Calculated properties

When a pair of substitutional platinum (replacing nickel) and interstitial hydrogen atoms in Ni1 Si1 in #62 (MnP-type structure, 96-site supercell) is calculated with PBEsol on rescaled r2SCAN geometries (remark: not checked against measurements), the binding energy (of the most stable configuration found, positive if they attract) is 0.019 eV. When single Ca atom on freestanding 1H-WSe2 monolayer with one Se vacancy in the top Se layer is calculated with rev-vdW-DF2 on r2SCAN+rVV10 geometries (remark: the same calculation in r2SCAN+rVV10 missed its lab check), the binding energy (at its deepest site, against the free atom, positive if bound) is 2.87 eV, the energy relative to the free atom (at the transition state for passing through) is 3.07 eV, the energy relative to an adatom on the pristine sheet (at its deepest site) is -2.23 eV and the energy relative to an adatom on the pristine sheet (at the transition state for passing through) is 3.72 eV.